rVV10 predicts that COSe (R3m) has a hole mass (harmonic mean over directions) of 2.158 m_e, a shear modulus (Hill average) of 4.89 GPa, a Young's modulus (Hill average) of 12.46 GPa, an elastic constant C11 of 13.07 GPa and an elastic constant C12 of 5.71 GPa.
DFT (PBEsol) predicts that Pb3Mg2Se2Te3 (Immm) has a hole mass (harmonic mean over directions) of 0.287 m_e.
TASK predicts that C4S6 (P21/c) (-1% biaxial strain in the (010) plane) has a hole mass (harmonic mean over directions) of 2.510 m_e.
DFT (r2SCAN) gives Pb6SiO8 (F-43m) a hole mass (harmonic mean over directions) of 2.198 m_e.